{"formula": "cubic Ir", "sg": "Fm-3m", "case": "(111) cleavage through a layer of substitutional Hf on Ir sites, 3.91 Hf atoms/nm² (1 per 4 primitive surface cells), charge-neutral supercell, cleaved between atomic layers 2.22 Å apart", "xc": "RPBE on rescaled r²SCAN geometries", "remark": "the same calculation in r2SCAN missed its lab check", "change in the relaxed work of separation per Hf atom (its segregation energy from the crystal to the new surface, negative if it embrittles) [eV]": -0.04, "relative change in the relaxed work of separation (from the pure crystal's) [%]": -0.7}